DFT results

Crystal  Space group  Method  N(E) within ~0.2 eV of E_F [states/eV per atom]
orthorhombic Ta5Pt3  Cmmm  r²SCAN  0.701